Computed values

1. self-trapped holes (a peroxide at charge +2) in amorphous In-Ga-Zn oxide (In:Ga:Zn = 1:1:2): r2SCAN (remark: a learned potential made the glass; not checked against measurements, and a related check on crystals missed) standard deviation σ of the height of the (+2/0) defect transition level above the valence band edge, over sites at the VB top 0.13 eV